Calculated properties

[hybrid DFT (HSE06)] NH4GeBr3 [R3m]: calculated lowest direct bandgap = 1.70 eV
[hybrid DFT (HSE06)] SrSn3S4 [R3m]: calculated lowest direct bandgap = 1.28 eV
[hybrid DFT (HSE06)] MgCdO2 [Fd-3m]: calculated lowest direct bandgap = 2.93 eV
[r²SCAN+U] SrNiO2 [Cmcm]: calculated lowest direct bandgap = 1.64 eV
[hybrid DFT (HSE06)] HgZn3Se4 [P-43m]: calculated lowest direct bandgap = 1.61 eV
[hybrid DFT (HSE06)] ZnAlSbSe [Pmn2_1]: calculated lowest direct bandgap = 1.58 eV, theoretical density = 4.64 g/cc, decomposition energy (negative if stable) = 18 meV atom⁻¹
[hybrid DFT (HSE06)] Pt2TeCl2 [Ibam]: calculated lowest direct bandgap = 2.01 eV
[hybrid DFT (HSE06)] Nb2O4BrF [Cm]: calculated lowest direct bandgap = 2.86 eV
[hybrid DFT (HSE06)] Li3TlF6 [P-3c1]: calculated lowest direct bandgap = 5.56 eV
[hybrid DFT (HSE06)] BaLaGaO4 [I4mm]: calculated lowest direct bandgap = 4.60 eV
[hybrid DFT (HSE06)] SrCuScSe3 [Cmcm]: calculated lowest direct bandgap = 1.84 eV, theoretical density = 5.26 g/cc, decomposition energy (negative if stable) = -33 meV atom⁻¹
[DFT (r2SCAN)] β-Ga2Se3 [Cc]: calculated lowest direct bandgap = 1.62 eV [experiment: band gap = 1.98 eV (β, 300 K, electrical)]